First-principles data

[r2SCAN] V_O near the a-HfO2/a-Al2O3 interface, 4.1 Å into the amorphous HfO2 from interface 2, at a site bonded to 3 Hf (remark: one site in one model; the glass itself may hold the carrier; a lower structure may be missing; the same calculation in HSE06 missed its lab check): thermodynamic transition level ε(+2/+1) relative to the valence band maximum of amorphous HfO2 = 3.94 eV
[HISS] H_i near the a-HfO2/a-SiO2 interface, 0.4 Å into the amorphous SiO2 from interface 2, bonded to 1 O at charge +1, bonded to 1 Si at charge -1 (remark: one site in one model; not converged with the cell's size; its depth differs with its charge; the same calculation in HSE06 missed its lab check): thermodynamic transition level ε(+1/-1) relative to the valence band maximum of amorphous HfO2 = 4.29 eV